Computed values

Calculations on ordered Ta0.75Nb0.25W in Cmmm with HISS+SOC yield a calculated VBM–CBM gap of 0.00 eV. Calculations on Al4HfTiO10 in Amm2 with DFT (PBEsol) yield a calculated VBM–CBM gap of 3.18 eV.